Calculated properties

La2CoGa7 [P-4m2] by r²SCAN -> mean Bader basin volume (La) 22.8 Å³, mean Bader basin volume (Co) 17.0 Å³, mean Bader basin volume (Ga) 19.0 Å³